First-principles data

Ga₅P₃Se₃ in Pmm2 by r²SCAN → rms displacement of Se along the a axis at 298 K 0.110 Å, root mean square displacement (RMSD) of Se along the crystallographic b axis at 298 K 0.093 Å, root-mean-square displacement of selenium along the c axis at 298 K 0.093 Å
CsCrC₂O₆ in R3̄, evaluated at temperature T = 600 K by r2SCAN+U → median v_g (heat carriers, highest-κ direction) 2.4 km/s, median relaxation time of heat-carrying phonons along the highest-κ direction 1.5 ps